Calculated properties

Calculations on ordered In$_{0.5}$Ga$_{0.5}$N (space group No. 33) (gap: G0W0, wavelength: 193, period: 100, width: 30, height: 150) with Meep, on r2SCAN with the gap of G₀W₀@r2SCAN yield a WGP extinction ratio at λ = 193 nm of 37.0 dB and an optical transmittance of the wire grid at a wavelength of 193 nm of 24 %.